First-principles data

Hf2MoGa (P4/mmm) by r²SCAN -> density of states at the Fermi level 0.44 per eV per atom
Y₃WO₇ (C222₁, orthorhombic) by HSE -> computed direct band gap 1.38 eV
Lu5Si3C (P63/mcm) by r²SCAN -> average imaginary part of the interband relative permittivity (800–2500 nm) 24
Sc₆PtZn₃ (P2₁/m, monoclinic) by r²SCAN -> average partial charge on scandium by Bader partitioning 1.34 e, average partial charge on platinum by Bader partitioning -2.70 e, average partial charge on zinc by Bader partitioning -1.78 e
Sc₄ZnAl₃ (R3̄m, rhombohedral) by r²SCAN -> resistivity × MFP, worst axis 20.7 ×10⁻¹⁶ Ω m²
La2Pd3CuSi4 (P-4m2) by r²SCAN -> interband ε2 at 0.5 eV 53, interband ε2 at 0.75 eV 38, interband ε2 at 1 eV 23, interband ε2 at 1.25 eV 20, interband ε2 at 1.5 eV 15, interband ε2 at 2 eV 14
Na₂Te (Fm3̄m, cubic) by r2SCAN+rVV10 -> Pugh's ratio B/G 1.73, vl 3.54 km s⁻¹, shear wave velocity 2.02 km s⁻¹, Debye-averaged speed of sound 2.25 km s⁻¹, TD 212 K, minimum phonon thermal conductivity 0.42 W m-1 K-1
Mn₂Pd₆B (Fm3̄m, cubic) by r²SCAN -> magnetic moment 1.04 μB per atom
LiTlMn₂Br₆ (C2/c, monoclinic) by r2SCAN+U+rVV10 -> enthalpy of formation -1.21 eV atom⁻¹
Rh₇Ir₂ (P3̄1m, trigonal), 193Ir Mössbauer resonance by r²SCAN -> δ(Ir) relative to metallic Ir 0.62 mm/s
K₆BaO₄ (P6₃mc, hexagonal) by r²SCAN -> splitting of the top two valence bands 0.00 eV
SrIr₆Si₄ (P6̄m2, hexagonal) by r²SCAN -> Ir 5d orbital occupancy per atom 8.1, occupied Ir 5d band center relative to the Fermi level -3.35 eV, Si 3p orbital occupancy per atom 2.8, occupied Si 3p band center relative to the Fermi level -4.82 eV
BaAu₂Sn₂ (I4/mmm, tetragonal) by r²SCAN -> resistivity × MFP, worst axis 26.0 ×10⁻¹⁶ Ω m²
VMoPt₄ (Pmmm, orthorhombic) by r²SCAN -> density of states at the Fermi energy including spin-orbit interaction 0.51 per eV per atom
CsNaH2 (P4/nmm) by r²SCAN -> Vzz at the Cs nucleus 3.55 ×10²¹ V/m², ηQ(Cs) 0.00, magnitude of e²qQ/h at the Cs site 0.295 MHz, maximum cesium nuclear quadrupole resonance (NQR) frequency 0.063 MHz, Vzz at the Na nucleus 0.31 ×10²¹ V/m², ηQ(Na) 0.00
Ca₃NiIn₃Sn₂ (P6̄2m, hexagonal) by r²SCAN -> density of states at the Fermi level 0.27 per eV per atom